First-principles data

ωB97M-V//ωB97X-D3(BJ) predicts that gaseous Ph⁻ (anion of: phenyl radical) has a ground-state spin multiplicity (2S + 1) of 1. DFT (r2SCAN) predicts that an O atom (bonded to 1 In, 1 Ga and 1 Zn; 4.00 Å from the defect) at an O vacancy (charge 0; the missing O was bonded to 2 In and 2 Zn; nearest metals Zn at 1.7 Å, In at 1.9 Å, In at 2.1 Å, Zn at 2.6 Å and Zn at 3.2 Å) in amorphous InGaZnO4 (cooled at 270 K/ps) (remark: not checked against measurements; a learned potential made the glass; with the core hole its sign may differ) has an O 1s binding energy shift without final-state effects, relative to the O average in the defect-free film of 0.14 eV and an initial-state O 1s core-level binding energy shift relative to the same atom in the defect-free structure of 0.02 eV. r2SCAN + spin-orbit coupling + Boltzmann transport with a constant mean free path gives the yttrium iridium boride YIr3B2 (P6/mmm) (r²SCAN geometry) (remark: the same calculation in r2SCAN missed its lab check; so anisotropic that a polycrystal's value can lie far from the mean) an ordinary low-field Hall coefficient R_H for B ∥ a at 295 K (negative for electrons) of 1.50 ×10⁻¹⁰ m³/C, an ordinary weak-field Hall coefficient at 295 K with the field along the c axis (negative for electron-like carriers) of -0.772 ×10⁻¹⁰ m³/C and an ordinary Hall effect (OHE) coefficient averaged over orientations at 295 K (weak field, negative for electrons) of 0.744 ×10⁻¹⁰ m³/C. DFT (PBEsol) predicts that monoclinic Hf0.5Zr0.5O2, space group P21/c, doped with magnesium (3.12% of cation sites) and containing 1.56% compensating oxygen vacancies (coherent with the (001) plane of the polar phase at +2% biaxial strain, in its own most stable orientation, one SQS supercell (Zr16Hf15MgO63)) (remark: not checked against measurements) has a mean static dielectric constant at fixed strain of 19.0, an ε_r,⊥ (static, clamped), long axis and twofold axis in the film's plane of 21.5, a direction-averaged optical permittivity of 5.04, a lowest principal static κ at fixed strain of 16.1, an intermediate principal static κ at fixed strain of 19.4 and a highest principal static k value at fixed strain of 21.6. harmonic transition-state theory on rev-vdW-DF2 predicts that the elementary step CH2CH* → CH2C* + H* at the Al/Rh-terminated (110) surface of RhAl (remark: this method missed its lab check on barriers) has a log10 of the rate constant of the forward reaction in s⁻¹ at 200 °C of 8.9, a log10 of the rate constant of the forward reaction in s⁻¹ at 300 °C of 9.6, a log10 of the rate constant of the forward reaction in s⁻¹ at 400 °C of 10.2 and a log10 of the reverse reaction rate per site in s⁻¹ at unit coverages and 300 °C of 9.6. r2SCAN+rVV10 predicts that a shorted capacitor of polar (Pca21) Hf0.5Zr0.5O2 (001) between W(110) electrodes (8 cation planes thick, ordered alloy, bcc W strained to fit the film, single domain, polarization counted from cubic fluorite, with Si in place of all the outermost cations at its top interface, polarized toward the top interface, at the interface that the polarization points away from) (remark: not checked against measurements) has a film–electrode spacing, measured from the outermost cations to the first electrode plane of 2.78 Å, a rumpling of the electrode's first atomic plane of 0.24 Å, a net charge of the nearer electrode half by Bader partitioning, normalised to interface area of 3.18 e/nm², a mean QTAIM charge of the outermost O atoms in the film of -1.26 e and a Δz_max of the film's O beyond its outermost cations of 1.47 Å. HISS + one-dimensional multiphonon theory with HSE06 coupling predicts that the Ru_Hf defect in monoclinic hafnium oxide (P2_1/c) (total magnetization (μB): 1 for q = -1, 0 for q = -2) (remark: depends on where the coupling is taken; such values missed their lab check badly, and real capture can be far faster) has an electron-capture cross section of the -1 charge state at 300 K, direct multiphonon process of 1.3e-23 cm². TASK on r2SCAN geometries predicts that InGaZnO4 (R3m) with Sn on 11.1% of the In sites (1.4×10²¹ cm⁻³) (crystal with Ga and Zn in separate layers, periodic array of neutral dopants, at the undoped r2SCAN lattice, no spin-orbit coupling) (remark: not checked against measurements) has a free-electron-to-donor ratio n/N_D of 1. r2SCAN+rVV10 gives one Rh atom on a free-standing octahedral (1T) ZrS2 monolayer missing one S atom from its upper face (remark: not checked against measurements) a penetration barrier from above, relative to the landing site of 1.08 eV and a crossing barrier from the lower face to the upper face, with the landed adatom as initial state of 1.79 eV. RPBE on rescaled rev-vdW-DF2 geometries predicts that outward H diffusion at Rh(100) (1.7 at./nm² of H, subsurface-to-surface migration between the most stable sites, starting depth up to 2.15 Å) has a ZPE-uncorrected overall barrier of 0.27 eV. PBEsol ΔSCF on HSE06 geometries predicts that an O atom (bonded to 2 Si at 1.63 Å with an angle of 128°; 5.2 Å into the amorphous SiO2 from the interface at the Si face (0001) of 4H-SiC) in a stack of SiO2/4H-SiC stack with (0001) and (000-1) interfaces (model 2) (remark: atoms' shifts narrowly missed their lab check; one small model of the interface) has an O 1s BE shift (reference: mean peak position inside the amorphous SiO2 film) of 0.27 eV, an initial-state O 1s CLS (vs. a-SiO2 interior average) of 0.22 eV and a final-state screening component of the O 1s XPS shift from the mean line in the bulk-like region of the amorphous SiO2 of 0.05 eV. ωB97M-V/SMD//B3LYP-D4 with 12 explicit outer waters gives aqueous-phase [Fe(C3H4N2)(OH)(H2O)4]+ (octahedral, quintet, ligand bound by 1 ring N, protonated at ring N; ligand, in any protonation state: pyrazole) a total charge on the outer waters from IAO population analysis of 0.19 e. r2SCAN with half a core hole gives an O atom (neighbours Zn at 1.95 Å (which has 4 O), Zn at 1.97 Å (5 O), In at 2.29 Å (6 O), In at 2.52 Å (5 O)) in amorphous indium gallium zinc oxide with an atomic ratio of In:Ga:Zn = 4:2:3 (quenched, defect-free, sample ID 4, 1 eV broadening applied, energy calibrant: measured ZnO peak) (remark: not checked against measurements; a learned potential made the glass) an oxygen K-edge photoabsorption cross section at peak 1 of 2 of 0.87 Mb and an O K-edge absorption cross section at the 2nd of 2 peaks of 1.04 Mb. r2SCAN + T-matrix and Boltzmann transport gives V_O in β-gallium oxide (four-coordinate oxygen site, q = +2, without phonon-carrier scattering, orientational average) (remark: this method missed its lab check on dopants that give free carriers; the defect's scattering is probably a little low; a lower structure may have been missed; this charge state may not be the stable one) a defect concentration for a 10% reduction in lattice thermal conductivity at 300 K of 4.3e+19 cm⁻³ and a defect concentration for a 50% reduction in lattice thermal conductivity at 300 K of 7e+20 cm⁻³. r2SCAN+rVV10 gives W_ad on free-standing ML WSi2N4 (remark: not checked against measurements) a formation energy for charge state q = 0, with μ_W from body-centered cubic W of 7.98 eV. r2SCAN+rVV10 gives a C atom (bonded to 3 H and C; 2.3 Å above the adsorbate-free surface's top heavy atom) of intact adsorbed InEt3 on low-cristobalite SiO2 (101) facet terminated by single silanols at 4.9/nm² (adsorbed at a surface density of 0.61 × 10¹⁴ per cm²) a bonded C–H distance of 1.10 Å and a C–C bond length of 1.53 Å. ωB97M-V//ωB97X-D3(BJ) predicts that gaseous AlH(nPr)⁻ (anion of: hydrido(propyl)aluminium) has a ground-state spin multiplicity (2S + 1) of 1. LAK + Boltzmann transport with a constant mean free path gives the scandium nickel carbide Sc3NiC4 (Immm) (r2SCAN-optimized geometry with lattice parameters a < b < c) (remark: the same calculation in r2SCAN missed its lab check; the mean Hall coefficient's sign depends on the scattering that is assumed; so anisotropic that a polycrystal's value can lie far from the mean) an ordinary low-field Hall coefficient R_H for B ∥ a at 295 K (negative for electrons) of 4.16 ×10⁻¹⁰ m³/C, a normal Hall coefficient at 295 K (low field along b, negative for n-type conduction) of -0.835 ×10⁻¹⁰ m³/C, an ordinary weak-field Hall coefficient at 295 K with the field along the c axis (negative for electron-like carriers) of 3.16 ×10⁻¹⁰ m³/C and an ordinary Hall effect (OHE) coefficient averaged over orientations at 295 K (weak field, negative for electrons) of 2.16 ×10⁻¹⁰ m³/C. RPBE//rev-vdW-DF2 gives the reaction Ti(CH3)(NH2)Cl3* + H* → Ti(NH2)Cl3* + CH4* on N/Ti-terminated TiN(100) an E_a relative to separately adsorbed reactants of 1.30 eV. PBE0-D3(BJ)//ωB97X-D3(BJ) predicts that the ionizing collision of an electron with a free AlH3(PH3) molecule producing AlH2(PH3) + H⁺ + 2e (remark: not checked against measurements) has a 0 K thermochemical threshold energy of 16.99 eV. PBEsol on r2SCAN geometries gives a single interstitial Au atom in a-TaC (inserted into the largest voids, then relaxed, average over sites) (remark: the same calculation in r2SCAN missed its lab check; a learned potential made the glass; the glass settled further at some sites; single hops understate the barrier to diffusion) a smallest single-jump activation barrier of 1.61 eV and an E_sol at the TS of the minimum-barrier hop (vs. bulk Au) of 1.86 eV. DFT (PBEsol) gives the band of the O-H stretch of hydrogen-bonded OH bonded to two Al (one mode per cell) at the reacting site after the step O-H* + SiMe2(NMe2)2 → O-SiMe2(NMe2)* + HNMe2 on α-Al2O3(0001) (hydroxylated, bridging OH: 15.3 nm⁻²) (cell covering 1.4 square nanometres) (remark: the product may have lower forms) a mean bond distance of the stretching bonds of 1.012 Å. harmonic transition-state theory on rev-vdW-DF2 predicts that dissociation of adsorbed CH3CH into CH2CH* and H* on Si-terminated CoSi2(111) (remark: this method missed its lab check on barriers) has a log10 of the rate constant of the forward reaction in s⁻¹ at 200 °C of 2.2, a log10 of the rate constant of the forward reaction in s⁻¹ at 300 °C of 4.0, a log10 of the rate constant of the forward reaction in s⁻¹ at 400 °C of 5.3 and a log10 of the reverse reaction rate per site in s⁻¹ at unit coverages and 300 °C of 3.6. ωB97M-V//r2SCAN+rVV10 predicts that SiCl4 adsorbed on GaN(10-10) with one OH on each top Ga and one H on each top N (coverage 1.01 per nm², reacted: split into SiOHCl3 (with OH from the surface, unbound) and Cl (on Ga), 1 Si-Cl bond opened) (remark: not checked against measurements; other products may be lower) has a reactive adsorption energy E_ads vs. gas-phase adsorbate (more negative = stronger binding) of -1.70 eV.